First-principles data

| crystal | case | theory | remark | minimum non-bonding separation of adsorbate N from surface H [Å] | largest F-N bond length change upon adsorption [Å] |
|---|---|---|---|---|---|
| NF$_{3}$/Si(111):H, with each top-layer Si bonded to a single H | coverage 0.87 per nm², intact | r²SCAN+rVV10 | at best metastable, as a reacted form is lower in r2SCAN+rVV10 | 2.74 | 0.001 |